Calculated properties

## Ti4S4TeSe3 [P3m1, no. 156], ultrathin sheet, 2 layers
PBE+D3(BJ) results
electron work function: 5.39 eV

## W3MoO12 [Amm2]
PBE results
unit cell dimension a: 5.329 Å
unit-cell edge length b: 10.66 Å
c-axis lattice parameter: 8.101 Å